Task: estimate the r2SCAN result for Y$_{6}$SbS$_{5}$ (C2/m, No. 12).
Answer: elastic modulus c$_{46}$ 30.0 GPa

Q: What does r2SCAN+U shifted to the HSE06 gap give for CrVF6 (R-3)?
A: The lowest photon energy with direct absorption coefficient α$_{dir}$ ≥ 1 μm⁻¹ is 3.74 eV, the calculated blueshift of the absorption onset from the bandgap is 0.04 eV, the lowest photon energy with direct absorption coefficient α$_{dir}$ ≥ 10 μm⁻¹ is 4.64 eV, the direct optical absorption coefficient α at λ = 589 nm is 0.00 per μm and the ideal solar cell efficiency η (thickness L = 0.5 μm, direct absorption) is 0.3 %.

Task: estimate the r2SCAN result for GaNbTi$_{2}$ (Cmcm, No. 63).
Answer: per-atom electron population of the occupied Ga(4p) states 2.6 and E$_{F}$-referenced center of mass of the occupied Ga 4p partial DOS -2.41 eV

Task: estimate the r2SCAN result for MgScTa2N4 (P2/m).
Answer: N(E$_{F}$) including spin-orbit coupling 0.33 per eV per atom and SOC-corrected cohesive energy 6.48 eV atom⁻¹

Task: estimate the r2SCAN+rVV10 result for CeTl$_{2}$Br$_{2}$Cl$_{4}$ (C2/m, No. 12).
Answer: electron DOS effective mass 39 m₀, N$_{c}$ at room temperature 6e+21 cm^-3, splitting between the lowest and second-lowest conduction bands 0.16 eV, effective mass (holes) 2.3 m₀, effective hole mass for density of states calculations 4.5 m₀ and effective density of states in the valence band at room temperature 2.4e+20 cm^-3

Task: estimate the r2SCAN+U+rVV10 result for MnCuCl$_{6}$ (C2/m, No. 12).
Answer: m*$_{h}$ (∥ [10$\bar{1}$]) 1.4 m₀, hole effective mass at 2° from [101] 5.7 m₀ and effective mass of holes in the b direction 38 m₀

Task: estimate the r2SCAN shifted to the HSE06 gap result for LuNbO4 (C2/m).
Answer: principal refractive index at 589 nm (29° from a) 1.97, real part of the refractive index for E ∥ b at 589 nm 2.03 and n(589 nm) at 46° from c 2.03

Q: What does r2SCAN+SOC give for half-Heusler CoVGe?
A: The r2SCAN gap with SOC is 0.92 eV.